When rhombohedral RbTbSe₂ (0001)/InSe (0001) (P6₃/mmc) is calculated with r2SCAN+rVV10 with HSE06 band edges (remark: 4f levels left out), the valence band offset of RbTbSe₂ with respect to InSe is 1.32 eV and the conduction band offset of RbTbSe₂ with respect to InSe is 2.73 eV.